Calculated properties

ωB97M-V/SMD//B3LYP-D4 predicts that Si-Si bond oxidation in an aqueous medium with HO2⁻ as the oxidant (silicon represented by a Si(SiH3)F2-SiH3 cluster) (1 further explicit water, etchant at 1 mol/L, multistep oxidation) (remark: this method missed its lab check; no saddle was found, so a constrained structure stands in for it; with so few waters the separated reactants lie too high, so the etchant seems too reactive) has a G(TS1) − G(separated reactants) for Si–O formation at 25 °C of 19.4 kJ mol⁻¹.
ωB97M-V/C-PCM//B3LYP-D4 gives the aqueous reaction SiF3-N(SiH3)2 + OH⁻ (Si–N scission, SiN_x cluster model) (4 further explicit waters, etchant at 1 mol/L, associative path) (remark: this method missed its lab check; no saddle was found, so a constrained structure stands in for it; in ωB97M-V/SMD it lies below a neighboring minimum, so is no barrier from that side) a G(TS1) − G(separated reactants) for Si–O formation at 25 °C of 37.3 kJ mol⁻¹.
LC-ωPBE-D3(BJ)/SMD//B3LYP-D4 predicts that Ti–O bond cleavage in Ti(OH)3-OTi(OH)3 (a cluster model of TiO2) by F⁻ in aqueous solution (3 further explicit waters, etchant at 1 mol/L, a path on which the metal first binds the new group) (remark: this method missed its lab check; includes the metal's uptake of water; the metal may hold too few waters; forms with a further bridge, which can be much lower, were left out) has a G(TS1) − G(separated reactants) for Ti–F formation at 25 °C of 24.2 kJ mol⁻¹ and a relative free energy of the product complex (PC) at 25 °C, with the sum of the isolated reactants set to zero of 14.4 kJ mol⁻¹.
r2SCAN-D4/SMD//B3LYP-D4 predicts that Si-Si bond cleavage in Si(SiH3)(OH)2-SiH3 (a cluster model of silicon) by HF2⁻ in aqueous solution (1 further explicit water, etchant at 1 mol/L, associative path) (remark: this method missed its lab check; the vibrations don't confirm a saddle; with so few waters the separated reactants lie too high, so the etchant seems too reactive) has a G(TS1) − G(separated reactants) for Si–F formation at 25 °C of 39.4 kJ mol⁻¹.
DLPNO-CCSD(T)/CBS//B3LYP-D4 plus ωB97M-V/SMD solvation predicts that the oxidation of SiH(SiH3)F-SiH3 (a cluster analogue of silicon) at its Si-Si linkage by H2O2 plus HF in aqueous media (3 further explicit waters, etchant at 1 mol/L, its parts already together, multistep oxidation) (remark: this method missed its lab check; in ωB97M-V/SMD it lies below a neighboring minimum, so is no barrier from that side) has a ΔG‡(TS1) vs. separated reactants (Si–O formation + H transfer, 25 °C) of 51.8 kJ mol⁻¹.
ωB97M-V/C-PCM//B3LYP-D4 predicts that the aqueous cleavage of the Zn-O bond of Zn(OH)(H2O)2-OIn(OH)2(H2O) (a cluster model of an oxide of In, Ga, Zn or Sn, such as IGZO or ITO) by HF2⁻ (3 further explicit waters, etchant at 1 mol/L, a path on which the metal first binds the new group) (remark: this method missed its lab check; includes the metal's uptake of water; the metal may hold too few waters; forms with a further bridge, which can be much lower, were left out) has a G(TS1) − G(separated reactants) for Zn–F formation at 25 °C of -25.2 kJ mol⁻¹, a ΔG(separated reactants → intermediate) at 25 °C, with the bond still intact and a new ligand other than water on the metal of -48.4 kJ mol⁻¹, a relative free energy of TS2 at 25 °C (Zn-O cleavage, separated reactants taken as zero) of -29.0 kJ mol⁻¹ and a relative free energy of the product complex (PC) at 25 °C, with the sum of the isolated reactants set to zero of -33.3 kJ mol⁻¹.
ωB97M-V/C-PCM//B3LYP-D4 gives the aqueous oxidation of the Si-Si bond of SiF3-SiH2SiH3 (a cluster model of silicon) by HO2⁻ (3 further explicit waters, etchant at 1 mol/L, multistep oxidation) (remark: this method missed its lab check; no saddle was found, so a constrained structure stands in for it) a ΔG‡(TS1) vs. separated reactants (Si–O formation + H transfer, 25 °C) of 22.1 kJ mol⁻¹.
ωB97M-V/SMD//B3LYP-D4 predicts that aq. Br2 oxidation of Cd(OH)(H2O)2-SeH (Cd-Se bond, CdSe cluster model) (3 further explicit waters, etchant at 1 mol/L, multistep oxidation) (remark: this method missed its lab check; no saddle was found, so a constrained structure stands in for it; includes the metal's uptake of water; the metal may hold too few waters) has a G(TS1) − G(separated reactants) for Se–Br formation at 25 °C of 11.3 kJ mol⁻¹ and a Gibbs free energy of TS3 (Se-Br bond formation) relative to the separated reactants at 25 °C of -81.2 kJ mol⁻¹.
LC-ωPBE-D3(BJ)/SMD//B3LYP-D4 gives the aqueous reaction Si(NH2)2(OH)-N(SiH3)2 + H3PO4 + H3O⁺ (Si–N cleavage, silicon nitride cluster model) (3 further explicit waters, etchant at 1 mol/L, its parts already together, associative path) (remark: this method missed its lab check; in ωB97M-V/SMD it lies below a neighboring minimum, so is no barrier from that side) a G(TS1) − G(separated reactants) for Si–O formation at 25 °C of -16.9 kJ mol⁻¹.
LC-ωPBE-D3(BJ)/SMD//B3LYP-D4 gives Si-Si bond cleavage by aqueous OH⁻ in the Si(OSiH3)(SiH3)2-SiH3 cluster model of silicon beneath its native oxide (3 further explicit waters, etchant at 1 mol/L, associative path) (remark: this method missed its lab check) a ΔG‡(TS1) vs. separated reactants (Si–O formation + H transfer, 25 °C) of 35.6 kJ mol⁻¹ and a G_rel of the second TS (Si–Si bond rupture, 25 °C, zero at the isolated reactants) of 41.8 kJ mol⁻¹.
PBE0-D3(BJ)/SMD//B3LYP-D4 predicts that the oxidation of the Ge–Si bond in GeH2(OH)-SiH3 (a cluster model of SiGe) by aqueous H2O2 in the presence of HF (3 further explicit waters, etchant at 1 mol/L, its parts already together, multistep oxidation) (remark: this method missed its lab check; no saddle was found, so a constrained structure stands in for it) has a G(TS1) − G(separated reactants) for Si–F formation at 25 °C of 71.1 kJ mol⁻¹.
PBE0-D3(BJ)/SMD//B3LYP-D4 predicts that the aqueous Ga(OH)2(H2O)-OGa(OH)2(H2O) + HCl reaction (Ga–O cleavage, Ga2O3 cluster model) (3 further explicit waters, etchant at 1 mol/L, its parts already together, a path on which the metal first binds the new group) (remark: this method missed its lab check; includes the metal's uptake of water; the metal may hold too few waters; forms with a further bridge, which can be much lower, were left out) has a ΔG‡(TS1) vs. separated reactants (Ga–Cl formation + H transfer, 25 °C) of -21.0 kJ mol⁻¹ and a relative free energy of the product complex (PC) at 25 °C, with the sum of the isolated reactants set to zero of -45.9 kJ mol⁻¹.
r2SCAN-D4/SMD//B3LYP-D4 gives the Ge-Ge bond oxidation of GeH(GeH3)(OH)-GeH3 (germanium cluster model) by H2O2 with HCl in aqueous solution (3 further explicit waters, etchant at 1 mol/L, its parts already together, multistep oxidation) (remark: this method missed its lab check; no saddle was found, so a constrained structure stands in for it) a G(TS1) − G(separated reactants) for Ge–O formation at 25 °C of 24.5 kJ mol⁻¹.
ωB97M-V/SMD//B3LYP-D4 gives H3PO4-facilitated water attack on cluster-modeled SiO2 (SiF3-OSi(OH)F2) with Si-O bond rupture in an aqueous medium (3 further explicit waters, etchant at 1 mol/L, associative path) (remark: this method missed its lab check; no saddle was found, so a constrained structure stands in for it) a G(TS1) − G(separated reactants) for Si–O formation at 25 °C of 19.1 kJ mol⁻¹.
ωB97M-V/SMD//B3LYP-D4 predicts that the aqueous cleavage of the B-O bond of BF2-OSi(OH)3 (a cluster model of borosilicate glass) by HO2⁻ (keeping its O-O bond) (3 further explicit waters, etchant at 1 mol/L, associative path) (remark: this method missed its lab check; no saddle was found, so a constrained structure stands in for it) has a free energy of TS1 with respect to the isolated reactants at 25 °C (B–O formation with 2 H transfers) of -13.5 kJ mol⁻¹ and a TS3 free energy vs. free reactants (B-O bond rupture, 25 °C) of -2.4 kJ mol⁻¹.
ωB97M-V/C-PCM//B3LYP-D4 gives the aqueous reaction SiF3-N(SiH3)2 + HF2⁻ (Si–N scission, SiN_x cluster model) (6 further explicit waters, etchant at 1 mol/L, associative path) (remark: this method missed its lab check; no saddle was found, so a constrained structure stands in for it) a G(TS1) − G(separated reactants) for Si–F formation at 25 °C of 39.1 kJ mol⁻¹.
ωB97M-V/C-PCM//B3LYP-D4 predicts that Si-C bond oxidation by H2O2(aq) (low-k organosilicate, cluster model Si(OH)2F-CH3) (3 further explicit waters, etchant at 1 mol/L, multistep oxidation) (remark: this method missed its lab check; in ωB97M-V/SMD it lies below a neighboring minimum, so is no barrier from that side) has a ΔG‡(TS1) vs. separated reactants (Si–O formation + H transfer, 25 °C) of 61.8 kJ mol⁻¹.
ωB97M-V/C-PCM//B3LYP-D4 gives the breaking of the Si-N bond in a cluster model of SiCN, SiF3-NHCH3, on reaction with HF2⁻ in the aqueous phase (3 further explicit waters, etchant at 1 mol/L, associative path) (remark: this method missed its lab check; no saddle was found, so a constrained structure stands in for it; in ωB97M-V/SMD it lies below a neighboring minimum, so is no barrier from that side) a G(TS1) − G(separated reactants) for Si–F formation at 25 °C of 34.7 kJ mol⁻¹.
ωB97M-V/C-PCM//B3LYP-D4 gives aqueous-phase acidic hydrolysis of the silicon–nitrogen bond by H3O⁺ in silicon nitride modeled as the Si(OH)3-NHSiH3 cluster (no further explicit waters, etchant at 1 mol/L, associative path) (remark: this method missed its lab check; no saddle was found, so a constrained structure stands in for it; with so few waters the separated reactants lie too high, so the etchant seems too reactive) a G(TS1) − G(separated reactants) for Si–O formation at 25 °C of -49.0 kJ mol⁻¹.
LC-ωPBE-D3(BJ)/SMD//B3LYP-D4 gives Si–H bond cleavage in SiF3-H by NH2O⁻ in aqueous solution (3 further explicit waters, etchant at 1 mol/L, associative path) (remark: this method missed its lab check; no saddle was found, so a constrained structure stands in for it) a G(TS1) − G(separated reactants) for Si–O formation at 25 °C of 39.5 kJ mol⁻¹.